DFT results

Ca$_2$TiSnO$_6$ (P4/mmm, tetragonal)
functional: SCAN
remark: doubtful
hole eff. mass (directional harmonic avg.): 1.177 m0

Y4AsO4Cl (P2/m), +1% uniaxial strain along [010]
functional: DFT-LDA
hole eff. mass (directional harmonic avg.): 0.702 m0
ΔE vs. the undeformed cell: 0.784 meV/atom
σ (uniaxial, tension positive): 1.552 GPa

ordered In$_{0.5}$Al$_{0.5}$Sb (P-4m2, tetragonal), +0.5% axial strain in the [100] direction
functional: PBE+D3(BJ)
hole eff. mass (directional harmonic avg.): 0.081 m0
ΔE vs. the undeformed cell: 0.172 meV/atom
σ (uniaxial, tension positive): 0.336 GPa

ordered WSe$_{1.5}$S$_{0.5}$, 2D slab, +1% uniaxial strain along the shortest lattice vector
functional: GFN1-xTB (tight binding)
hole eff. mass (directional harmonic avg.): 0.768 m0
ΔE vs. the undeformed cell: 1.010 meV/atom
uniaxial stress (tension positive): 1.036 N/m

Cu$_2$ZnSnS$_3$Se (C2, monoclinic)
functional: r²SCAN
hole eff. mass (directional harmonic avg.): 0.248 m0
energy relative to the P1 ordering with 50% unlike pairs: 0.856 meV/atom

ordered Mo$_{0.75}$W$_{0.25}$Te$_2$ (Imm2, orthorhombic), +2% (010) biaxial strain
functional: rev-vdW-DF2
hole eff. mass (directional harmonic avg.): 1.258 m0
ΔE vs. the undeformed cell: 8.983 meV/atom
direction-averaged in-plane stress σ$_{ip}$ (positive for tension): 2.820 GPa

Cs$_2$LiBiBr$_6$ (Fm-3m, cubic), +0.5% axial strain in the [111] direction
functional: GGA-PBEsol
hole eff. mass (directional harmonic avg.): 1.436 m0
ΔE vs. the undeformed cell: 0.055 meV/atom
σ (uniaxial, tension positive): 0.122 GPa

ZnSnGe$_2$O$_7$ (C2, monoclinic)
functional: GGA-PBEsol
hole eff. mass (directional harmonic avg.): 2.388 m0